DFT results

gas-phase protolysis Ru(C2H5)Cp(CO)2 + HCOOH → Ru(HCOO)Cp(CO)2 + C2H6 by transition-state theory with Eckart tunneling on ωB97M-V//ωB97X-D3(BJ) (remark: this method missed its lab check on rates; one step's saddle wasn't found in DFT) → log₁₀[k$_∞$(100 °C)/(cm³ molec⁻¹ s⁻¹)] -29.0, log₁₀[k$_∞$(200 °C)/(cm³ molec⁻¹ s⁻¹)] -26.0, log₁₀[k$_∞$(300 °C)/(cm³ molec⁻¹ s⁻¹)] -24.1, log₁₀[k$_∞$(400 °C)/(cm³ molec⁻¹ s⁻¹)] -22.6
silicon carbide in No. 216, shear displacement of 1/6[11$\bar{2}$] across the (111) slip plane, glide set, 3% normal extension of the slip plane, enthalpy-type fault energy at the fixed normal stress this strain produces by PBEsol on r2SCAN geometries (remark: not checked against measurements) → unstable SFE with out-of-plane relaxation only 2687 mJ/m², γ-surface energy at the full slip vector, atoms relaxed only perpendicular to the slip plane -26.7 mJ/m²
0.25 ML O(hcp)/Ru(0001)-(2×2), surface Ru atom (bonded to 9 Ru, and to O of the adsorbate; 1.2 Å below the adsorbate-free surface's top heavy atom) beside the adsorbed product of the step H2O → OH* + H* (H2O dissociates at a bond to H), adsorption density 0.99 nm⁻² by PBEsol ΔSCF on r2SCAN+rVV10 geometries (remark: the product may have lower forms) → Ru 3d5/2 core-level binding energy (CLBE, Fermi-level reference, aligned to one measured peak) 279.81 eV, Ru 3d5/2 binding energy shift relative to the substrate peak -0.19 eV
an isolated pair of neutral Ne and Nb atoms, lowest electronic state found, relative to the separate atoms by scalar-relativistic LDA (remark: not checked against measurements) → interaction energy at a separation of 0.2 Å 7794.4 eV, interaction energy at a separation of 0.25 Å 4862.1 eV, interaction energy at a separation of 0.3 Å 3169.6 eV, interaction energy at a separation of 0.35 Å 2157.9 eV, interaction energy at a separation of 0.4 Å 1530.0 eV, interaction energy at a separation of 0.45 Å 1121.3 eV